First-principles data

[DFT (PBEsol)] monoclinic Mg6Ga3Si2Ge (C2): mean distance from Si to its 9 nearest neighbours = 2.779 Å, mean distance from Ge to its 9 nearest neighbours = 2.806 Å
[DFT (r2SCAN)] monoclinic ordered SrMgSi0.25Ge0.75 (Pm): mean distance from Si to its 9 nearest neighbours = 3.106 Å, mean distance from Ge to its 9 nearest neighbours = 3.112 Å
[DFT (r2SCAN)] Y2Ti2SiGe (Imma): mean distance from Si to its 9 nearest neighbours = 2.879 Å